Computed values

V4PbSiN2 in P2/m; rev-vdW-DF2; density of states within about 0.2 eV of the Fermi level 0.913 states/eV per atom
MgAu2F12 in No. 115; PET-MAD-S 1.6+D3(BJ) (machine-learned potential); energy of formation -1.45 eV/atom
C6H3F3 in No. 15, at 1.5 GPa; r2SCAN+D4 (remark: doubtful); hole mass (harmonic mean over directions) 3.735 m_e
ScCoC in P42/mmc, spins alternating (110) planes; r2SCAN+SOC (remark: doubtful); net moment 0.00 μB/atom